Calculated properties

derived from Berry phases for the Born charges (r2SCAN+U+rVV10) predicts that MoO3Y (space group #62) has a largest principal Born charge of Mo of 3.54 e. r2SCAN+rVV10 gives GeTe6Ti (space group #12) a volume of 29.8 Å³/atom. phonons at Γ and the response to a field (r2SCAN) gives chalcopyrite-type P2SnZn (temperature: 900, bands: hse06, carriers: electrons, doping: 19) a static permittivity, as AMSET was given it of 12.8 and a polar phonon's effective energy of 42 meV. r2SCAN gives Cu8PdSc3 (space group #166) (spin-orbit: if heavy) a resistivity at 300 K of a square wire 8 nm wide in r2SCAN, with any correction for spin-orbit coupling of 31.0 μΩ cm. Boltzmann equation in the hybrid HSE06 gives O5VY2 (space group #15) (remark: without scattering by spins) a ratio of the lattice thermal conductivity in HSE06 at 300 K in the best direction to that in the worst of 1.25, a lattice thermal conductivity in HSE06 at 300 K in the worst direction of 2.44 W/(m K) and a mean lattice thermal conductivity at 300 K by the Boltzmann equation in HSE06 of 2.72 W/(m K). r2SCAN gives Ge3NaSr4 (space group #140) (remark: the magnetic order is undecided) a net magnetic moment of 0.05 μB/atom. r2SCAN gives As2ErNi4 (space group #136) (remark: 4f moments left out) a net magnetic moment of 0.00 μB/atom. HSEsol gives BeCd3Te4 (space group #215) (remark: without LO-TO splitting) a highest zone-center phonon frequency of 410 cm-1.